r2SCAN run on Ca3STe2 (P6_3/mmc, #194), (10-10) surface, 11.0-Å-thick slab (remark: doubtful: the cells may differ in a second way, such as a distortion that only some of them made, so their differences needn't come from the stated change) finished: ionization energy = 4.20 eV
PBEsol run on B2 IrAl, substitutional Ge on the Ir site, substitution level 1/16 finished: DOS near EF (about ±0.4 eV) = 0.264 states/eV per atom